Simulation summary

compound; space group; theory; ν (Hill average); aggregate compressional wave velocity VP [km/s]; transverse elastic wave velocity in the polycrystal [km/s]; ΘD (elastic) [K]
cubic Ba2HfPdO6; Fm-3m; PBEsol; 0.252; 6.130; 3.530; 492.5
cubic CdRhNiHg; F-43m; HISS; 0.333; 4.201; 2.100; 280.6